- mullite-type Al₄Bi₂O₉: PBEsol shear modulus 72 GPa, Young modulus 177 GPa
- Cu₅Ba₂Si₂ [C2/m, no. 12]: r2SCAN shear modulus 22 GPa, Young modulus 58 GPa
- ScYSi [I4/mmm, no. 139]: PBEsol shear modulus 51 GPa, Young modulus 125 GPa
- SrH₂S₃ [P2₁, no. 4]: r²SCAN+rVV10 shear modulus 12 GPa, Young modulus 31 GPa
- Hf7WO16 [P1]: r2SCAN shear modulus 119 GPa, Young modulus 305 GPa
- Ag₂RaGeS₄ [I222, no. 23]: r²SCAN+rVV10 shear modulus 17 GPa, Young modulus 46 GPa
- Zn5S3F4 [P21212]: r²SCAN+rVV10 shear modulus 33 GPa, Young modulus 89 GPa
- Cd₃AsCl₃ [Pnma, no. 62]: r²SCAN+rVV10 shear modulus 11 GPa, Young modulus 29 GPa
- HfCu₃Se₄ [P4̄3m, no. 215]: r2SCAN shear modulus 17 GPa, Young modulus 44 GPa
- Sn₅MnO₁₂ [Pmmm, no. 47]: r²SCAN+rVV10 shear modulus 100 GPa, Young modulus 260 GPa
- Zr₆Th₂SrN₉ [C2/m, no. 12]: r2SCAN shear modulus 138 GPa, Young modulus 342 GPa
- CsTa3TeSe3S2 [Amm2]: r2SCAN shear modulus 19 GPa, Young modulus 48 GPa
- Cd2Sb2O7 [Imma]: r²SCAN+rVV10 shear modulus 88 GPa, Young modulus 227 GPa
- FeSiN2 [Cc]: r2SCAN shear modulus 105 GPa, Young modulus 270 GPa
- Pt7Ge [Fm-3m]: r2SCAN shear modulus 46 GPa, Young modulus 129 GPa
- SnPt₅CsTe₂ [Cmmm, no. 65]: PBEsol shear modulus 21 GPa, Young modulus 56 GPa
- TlReO4 [Pbcn]: r²SCAN+rVV10 shear modulus 7 GPa, Young modulus 19 GPa
- AlYO₃ [Pnma, no. 62]: r2SCAN shear modulus 125 GPa, Young modulus 314 GPa
- AlMn₁₀Si₉N₂₀ [I4̄, no. 82]: r2SCAN shear modulus 98 GPa, Young modulus 252 GPa
- IrRhBi₂Se₂ [P2₁, no. 4]: r²SCAN+rVV10 shear modulus 71 GPa, Young modulus 180 GPa
- VCu₂O₄ [I4₁/amd, no. 141]: r²SCAN+U shear modulus 35 GPa, Young modulus 93 GPa
- ZnGa2AlGeN5 [P1]: r2SCAN shear modulus 110 GPa, Young modulus 278 GPa
- Nb₃Al₄O₁₄ [P3, no. 143]: r2SCAN shear modulus 90 GPa, Young modulus 234 GPa
- half-Heusler RuTaSb: r²SCAN+rVV10 shear modulus 79 GPa, Young modulus 209 GPa
- Ru₂TaMg [Fm3̄m, no. 225]: r2SCAN shear modulus 96 GPa, Young modulus 251 GPa
- BeCaPF [R3̄m, no. 166]: r2SCAN shear modulus 58 GPa, Young modulus 142 GPa
- AuCu₇GdLa₂₃O₄₈ [P1, no. 1]: r²SCAN+U shear modulus 52 GPa, Young modulus 136 GPa
- Hf₂YN₃ [P6₃mc, no. 186]: PBEsol shear modulus 167 GPa, Young modulus 408 GPa
- Ni6Ag3Zn2In13 [P3m1]: r2SCAN shear modulus 36 GPa, Young modulus 96 GPa
- pyrite-type PtSb₂ [Pa3̄, no. 205]: r²SCAN+rVV10 shear modulus 71 GPa, Young modulus 180 GPa
- Ba2PF [R-3m]: r²SCAN+rVV10 shear modulus 18 GPa, Young modulus 47 GPa
- AlTi4Ge2AsO16 [Pmma]: r²SCAN+rVV10 shear modulus 128 GPa, Young modulus 325 GPa